{"formula": "BaSr2Ga2Si2", "sg": "Immm", "case": "(100) surface, 10.4 Å film", "xc": "r2SCAN+SOC", "remark": "doubtful: it includes the strain energy of another functional's geometry", "γ_surf [J/m²]": 0.88}
{"formula": "InHg2CuSe4", "sg": "#8", "case": "(010) facet, film 8.4 angstroms in thickness", "xc": "DFT (PBEsol)", "γ_surf [J/m²]": 0.24}
{"formula": "Zn2Zr3O", "sg": "#213", "case": "(001) facet, film 5.4 angstroms in thickness", "xc": "DFT (LDA)", "remark": "doubtful: it includes the strain energy of another functional's geometry", "γ_surf [J/m²]": 2.03}
{"formula": "Cu3Au2Pt2", "sg": "#2", "case": "(001) facet, film 12.3 angstroms in thickness", "xc": "DFT (PBEsol)", "γ_surf [J/m²]": 1.78}
{"formula": "VTi", "sg": "#129", "case": "(001) facet, film 12.9 angstroms in thickness", "xc": "DFT (PBEsol)", "γ_surf [J/m²]": 1.60}
{"formula": "PdCo", "sg": "#187", "case": "(11-20) facet, film 6.6 angstroms in thickness", "xc": "GAM", "remark": "doubtful: it includes the strain energy of another functional's geometry", "γ_surf [J/m²]": 1.63}
{"formula": "Cu3Co", "sg": "#12", "case": "(010) facet, film 7.4 angstroms in thickness", "xc": "DFT (PBEsol)", "γ_surf [J/m²]": 2.15}
{"formula": "MnPdLaGe2", "sg": "#119", "case": "(100) facet, film 8.5 angstroms in thickness", "xc": "hybrid DFT (HSE06)", "remark": "doubtful: it includes the strain energy of another functional's geometry", "γ_surf [J/m²]": 1.53}
{"formula": "CuCdAlS3", "sg": "Cm", "case": "(010) surface, 7.6 Å film", "xc": "vdW-DF2", "remark": "doubtful: it includes the strain energy of another functional's geometry", "γ_surf [J/m²]": 0.56}
{"formula": "ZnCu4La5", "sg": "#123", "case": "(101) facet, film 10.6 angstroms in thickness", "xc": "vdW-DF", "remark": "doubtful: it includes the strain energy of another functional's geometry", "γ_surf [J/m²]": 1.26}
{"formula": "chromium diphosphide", "sg": "#12", "case": "(100) facet, film 17.6 angstroms in thickness", "xc": "PET-OMat-S (machine-learned potential)", "γ_surf [J/m²]": 1.27}
{"formula": "HfZrTa2Si2", "sg": "I4mm", "case": "(100) surface, 7.6 Å film", "xc": "BEEF-vdW", "γ_surf [J/m²]": 2.54}
{"formula": "ordered Mg0.2Cd0.8Se", "sg": "#8", "case": "(010) facet, film 4.3 angstroms in thickness", "xc": "DFT (r2SCAN)", "γ_surf [J/m²]": 0.34}
{"formula": "MgCdTe2", "sg": "Pmn21", "case": "(100) surface, 11.4 Å film", "xc": "DFT (r2SCAN)", "γ_surf [J/m²]": 0.30}
{"formula": "RuZr2Ge2", "sg": "#127", "case": "(100) facet, film 9.7 angstroms in thickness", "xc": "DFT (r2SCAN)", "γ_surf [J/m²]": 2.01}
{"formula": "scheelite strontium tungstate", "sg": "#88", "case": "(101) facet, film 4.9 angstroms in thickness", "xc": "DFT (PBEsol)", "γ_surf [J/m²]": 0.48}
{"formula": "AuLa", "sg": "#62", "case": "(001) facet, film 11.8 angstroms in thickness", "xc": "hybrid DFT (HSE06)", "remark": "doubtful: it includes the strain energy of another functional's geometry", "γ_surf [J/m²]": 1.02}
{"formula": "ZnSc2", "sg": "#139", "case": "(100) facet, film 6.5 angstroms in thickness", "xc": "DFT (LDA)", "remark": "doubtful: it includes the strain energy of another functional's geometry", "γ_surf [J/m²]": 1.73}
{"formula": "CuPbF4", "sg": "#12", "case": "(010) facet, film 8.6 angstroms in thickness", "xc": "DFT (r2SCAN)", "remark": "doubtful: it includes the strain energy of another functional's geometry", "γ_surf [J/m²]": 0.45}
{"formula": "Zr8Cu", "sg": "I4/mmm", "case": "(001) surface, 4.2 Å film", "xc": "r2SCAN+D3(BJ)", "γ_surf [J/m²]": 1.63}
{"formula": "GaIrY", "sg": "#62", "case": "(001) facet, film 11.5 angstroms in thickness", "xc": "hybrid DFT (HSE06)", "remark": "doubtful: it includes the strain energy of another functional's geometry", "γ_surf [J/m²]": 1.58}
{"formula": "MoNb2Hf", "sg": "#123", "case": "(110) facet, film 6.8 angstroms in thickness", "xc": "DFT (r2SCAN)", "γ_surf [J/m²]": 2.21}
{"formula": "CaAuIn2", "sg": "Cmcm", "case": "(001) surface, 11.3 Å film", "xc": "HISS+SOC", "remark": "doubtful: it includes the strain energy of another functional's geometry", "γ_surf [J/m²]": 1.07}
{"formula": "corundum-type V2O3", "sg": "R-3c", "case": "(11-20) surface, 9.5 Å film", "xc": "DFT (r2SCAN)", "γ_surf [J/m²]": 1.52}
{"formula": "Ni2PtRu", "sg": "#119", "case": "(100) facet, film 5.4 angstroms in thickness", "xc": "DFT (r2SCAN)", "γ_surf [J/m²]": 2.63}
{"formula": "Au3Ge2", "sg": "#2", "case": "(100) facet, film 4.9 angstroms in thickness", "xc": "BEEF-vdW", "remark": "doubtful: it includes the strain energy of another functional's geometry", "γ_surf [J/m²]": 0.46}
{"formula": "Ti2FeSi2", "sg": "#127", "case": "(100) facet, film 9.0 angstroms in thickness", "xc": "BEEF-vdW", "remark": "doubtful: it includes the strain energy of another functional's geometry", "γ_surf [J/m²]": 2.40}
{"formula": "AlAg2", "sg": "#8", "case": "(010) facet, film 7.3 angstroms in thickness", "xc": "EAM (force field)", "γ_surf [J/m²]": 1.11}
{"formula": "ordered In0.5GaAl0.5O3", "sg": "#148", "case": "(11-20) facet, film 7.8 angstroms in thickness", "xc": "r2SCAN+D4", "γ_surf [J/m²]": 1.58}
{"formula": "AuLiH2", "sg": "#166", "case": "(11-20) facet, film 11.0 angstroms in thickness", "xc": "DFT (LDA)", "remark": "doubtful: it includes the strain energy of another functional's geometry", "γ_surf [J/m²]": 0.53}
{"formula": "Y2PtSi", "sg": "Amm2", "case": "(010) surface, 9.9 Å film", "xc": "PET-OMAD-S (machine-learned potential)", "γ_surf [J/m²]": 1.33}
{"formula": "AlRu3NbTi", "sg": "#38", "case": "(010) facet, film 6.4 angstroms in thickness", "xc": "rMS-RPBEl", "remark": "doubtful: it includes the strain energy of another functional's geometry", "γ_surf [J/m²]": 2.67}